First-principles data

harmonic transition-state theory on RPBE//rev-vdW-DF2 predicts that the elementary step cyclo[C(C(CH2)(CH3))CHCHC(CH2)CHCH]* + O* -> cyclo[C(C(CH)(CH3))CHCHC(CH2)CHCH]* + OH* on the Ru(0001) surface has a log10 of the forward rate coefficient in s⁻¹ per surface site at 200 °C, for unit coverages of the reactants of -1.6, a log10 of the forward rate coefficient in s⁻¹ per surface site at 300 °C, for unit coverages of the reactants of 1.0, a log10 of the forward rate coefficient in s⁻¹ per surface site at 400 °C, for unit coverages of the reactants of 2.8 and a log10 of the backward rate constant in site⁻¹ s⁻¹ at 300 °C and unit coverages of 4.2.
harmonic transition-state theory on r²SCAN+rVV10//rev-vdW-DF2 gives the reaction BHF* → BF* + H* on Mo(111) (remark: the same calculation in rev-vdW-DF2 missed its lab check on barriers) a log10(k_1/s⁻¹), forward step, T = 200 °C of 12.0, a log10(k_1/s⁻¹), forward step, T = 300 °C of 12.3, a log10(k_1/s⁻¹), forward step, T = 400 °C of 12.4 and a log10 of the backward rate constant in site⁻¹ s⁻¹ at 300 °C and unit coverages of 9.0.